Computed values

Q: What does r²SCAN give for the Al2 S4 Sr1(010) surface (space group Fddd) (top layer S, then 2 Sr, from the bulk band edges)?
A: The ionization energy is 5.5 eV.

Q: What does HSE give for the B1 K3 S3(10-1) surface (space group P21/c) (top layer K, then KS, from the bulk band edges)?
A: The ionization energy is 3.8 eV.

Q: What does r²SCAN give for the Ga1 N5 Sr6(10-12) surface (space group P63/mcm) (top layer Sr, then N, from the bulk band edges)?
A: The ionization energy is 2.2 eV.

Q: What does r²SCAN give for the (100) facet of anhydrite II (CaSO4) (top layer O, then CaSO2, from the bulk band edges)?
A: The ionization energy is 8.0 eV.

Task: estimate the HSE result for the Nb1 O10 V3(102) surface (space group P-4m2) (top layer O, then O (out of VO3), half a layer of O, NbO2 (out of NbO3), V (out of VO) and O, from the bulk band edges).
Answer: ionization energy 9.2 eV

Q: What does r²SCAN give for the ordered Ga0.75Al0.25N(011) surface (space group Pm) (top layer Ga2N2, then GaAlN2, from the bulk band edges)?
A: The ionization energy is 6.0 eV.

Task: estimate the r²SCAN result for the Ag1 Al2 Cu1 O4(10-10) surface (space group P-6m2) (top layer AgO2, then 2 Al, from the bulk band edges).
Answer: ionization energy 4.8 eV

Q: What does HSE give for the Bi2 Br1 O4 Tm1(001) surface (space group P4/mmm) (top layer half a layer of Br, then Bi, from the bulk band edges) (remark: 4f levels left out)?
A: The ionization energy is 7.3 eV.

Q: What does HSE give for the P2 S8 Zr1(101) surface (space group P-4n2) (top layer half a layer of S, then P, from the bulk band edges)?
A: The ionization energy is 6.6 eV.

Task: estimate the r²SCAN result for the Ga2 H12 N3 O12 P3(110) surface (space group C2/c) (top layer HO, then HO and N2H2P, from the bulk band edges).
Answer: ionization energy 6.7 eV

Q: What does HSE give for the Cl9 Nd7 S6(010) surface (space group P2/c) (top layer 2 Cl, then 2 Cl and 2 Cl, from the bulk band edges) (remark: 4f levels left out)?
A: The ionization energy is 6.5 eV.

Task: estimate the HSE result for the Ba2 S3 Zn1(101) surface (space group Pnma) (top layer Ba, then 2 S and BaS, from the bulk band edges).
Answer: ionization energy 3.9 eV